Computed values

1. CdAgRb2Cl5 (Cmc21): r²SCAN+rVV10 conduction-band effective mass 0.45 m0
2. ordered BeSiAs1.5P0.5 (C2): DFT-r2SCAN conduction-band effective mass 0.44 m0
3. SrTl2CsCl5 (Immm): r²SCAN+rVV10 conduction-band effective mass 2.00 m0
4. LiSrAl3N4 (P-1): DFT-r2SCAN conduction-band effective mass 0.60 m0
5. MgAgAs-type PtLuSb: DFT-r2SCAN conduction-band effective mass 0.04 m0
6. SbBr3 (Pnma): r²SCAN+rVV10 conduction-band effective mass 1.00 m0
7. HoSmLi2Te4 (P2/m): r²SCAN+rVV10 conduction-band effective mass 0.41 m0
8. PdLiKF5 (C2/c): DFT-r2SCAN conduction-band effective mass 9.10 m0
9. C12H12GdNaO12 (C2221): r²SCAN+rVV10 conduction-band effective mass 3.50 m0
10. CuCsBr2Cl (I4/mmm): r²SCAN+rVV10 conduction-band effective mass 0.23 m0
11. Pu2NI3 (C2/m): r²SCAN+rVV10 conduction-band effective mass 11.00 m0
12. Tb4N2Te3 (Pnna): r²SCAN+rVV10 conduction-band effective mass 1.20 m0
13. FeNa3O3 (P21/c): r²SCAN+U conduction-band effective mass 0.57 m0
14. MnP3O9 (Pccn): r²SCAN+U conduction-band effective mass 1.70 m0
15. RbCrUO6 (P21/c): r²SCAN+U conduction-band effective mass 49.00 m0
16. zircon-type ScVO4 (I41/amd): DFT-r2SCAN conduction-band effective mass 1.20 m0
17. ordered Ba0.5Sr0.5Te0.5Se0.5 (R3m): r²SCAN+rVV10 conduction-band effective mass 0.39 m0
18. Be17Ca12O29 (F-43m): DFT-r2SCAN conduction-band effective mass 0.91 m0
19. lithium ditellurite (Pccn): DFT-r2SCAN conduction-band effective mass 2.60 m0
20. VTlRb2I6 (R-3): r²SCAN+U+rVV10 conduction-band effective mass 37.00 m0
21. C18H34B2FeN2 (P-1): r²SCAN+rVV10 conduction-band effective mass 4.00 m0
22. AgSb3S5 (C2/m): DFT-r2SCAN conduction-band effective mass 0.31 m0
23. ilmenite-type LiTaO3 (R-3): DFT-r2SCAN conduction-band effective mass 4.10 m0
24. CdAg2SiSeS3 (Cm): DFT-r2SCAN conduction-band effective mass 0.21 m0
25. K3Sm3HfS8 (R-3m): r²SCAN+rVV10 conduction-band effective mass 0.61 m0
26. Cd3LiKO4 (Cm): DFT-r2SCAN conduction-band effective mass 0.29 m0
27. VCu2O5 (Pnnm): DFT-r2SCAN conduction-band effective mass 3.90 m0
28. CaMoO6Se (P-1): DFT-r2SCAN conduction-band effective mass 2.20 m0
29. La2OC2N4 (C2/c): DFT-r2SCAN conduction-band effective mass 1.70 m0
30. NaEuTi2O6 (Pmn21): DFT-r2SCAN conduction-band effective mass 10.00 m0
31. RhNiK2F6 (I4/mmm): r²SCAN+U conduction-band effective mass 1.40 m0
32. SnCa3H2 (Cmcm): DFT-r2SCAN conduction-band effective mass 0.31 m0